{"compound": "aluminum nitride", "system": "defect pair of a Ge-for-Al substitution and a Ge-for-Al substitution, q = -1, S = 1/2, approximate Cs symmetry", "method": "PBEsol on HSE06 geometries", "remark": "this charge is never the stable one", "net spin on all the Al atoms [electrons]": 0.16, "net spin on all the Ge atoms [electrons]": 0.34, "net spin on all the N atoms [electrons]": 0.50}
{"compound": "single As vacancy near where Al₂O₃ meets the Ga-terminated (001) face of GaAs", "system": "4.7 Å into the GaAs from interface 1, the upper cation-terminated (001) face of GaAs against Al₂O₃, site bonded to 4 Ga", "method": "HISS", "remark": "one site in one model; the defect moves or rebonds away from this site; the same calculation in HSE06 missed its lab check", "effective correlation energy U (charge -1) [eV]": 0.36, "effective correlation energy U (charge -2) [eV]": -0.57}
{"compound": "reactant complex of the gas-phase abstraction Ti(N(CH3)2)2Cl2 + SiH3 → Ti(N(CH3)2)2Cl + SiH3Cl", "system": "spin multiplicity 2", "method": "PBE0-D3(BJ)//ωB97X-D3(BJ)", "remark": "not checked against measurements", "enthalpy at 298 K relative to the separated reactants [kJ/mol]": -22.6}
{"compound": "attack of water on SiF₃-OTi(OH)₃ (a cluster representing titanium silicate) that breaks the Si–O bond in aqueous solution", "system": "3 additional explicit water molecules, pure water, associative pathway, not the lowest one found", "method": "r²SCAN-D4/SMD//B3LYP-D4", "remark": "this method missed its lab check; the metal has fewer neighbors than in many solids, so may react far more easily than its film; the metal may hold too few waters; forms with a further bridge, which can be much lower, were left out", "Gibbs energy barrier at 25 °C (largest rise from the reactants or any minimum reached first) [kJ/mol]": 56.0}